Heusler MgPd<sub>2</sub>In by DFT-r2SCAN => average Bader volume of Mg 5.6 Å3, average Bader volume of Pd 21.7 Å3, average Bader volume of In 17.3 Å3
RbTlCoI<sub>4</sub> (P2<sub>1</sub>/m, No. 11) by r2SCAN+U+rVV10 => average Bader volume of Rb 29.4 Å3, average Bader volume of Tl 34.4 Å3, average Bader volume of Co 15.2 Å3, average Bader volume of I 50.6 Å3
Na<sub>3</sub>Eu<sub>3</sub>GaSb<sub>4</sub> (P6<sub>3</sub>mc, No. 186) by r2SCAN+rVV10 => average Bader volume of Na 11.4 Å3, average Bader volume of Eu 23.2 Å3, average Bader volume of Ga 18.6 Å3, average Bader volume of Sb 53.3 Å3
Y2Sb (I4/mmm) by r2SCAN+rVV10 => average Bader volume of Y 20.6 Å3, average Bader volume of Sb 42.4 Å3
Ta<sub>14</sub>WMo (P4/mmm, No. 123) by DFT-r2SCAN => average Bader volume of Ta 17.5 Å3, average Bader volume of W 20.3 Å3, average Bader volume of Mo 18.5 Å3
VNiPd (Pmmn) by DFT-r2SCAN => average Bader volume of V 9.8 Å3, average Bader volume of Ni 12.3 Å3, average Bader volume of Pd 16.3 Å3
La6SiAs2S3 (C2/m) by r2SCAN+rVV10 => average Bader volume of La 23.0 Å3, average Bader volume of Si 34.8 Å3, average Bader volume of As 34.2 Å3, average Bader volume of S 30.0 Å3
InVF<sub>6</sub> (R-3, No. 148) by r2SCAN+U => average Bader volume of In 11.1 Å3, average Bader volume of V 7.7 Å3, average Bader volume of F 14.9 Å3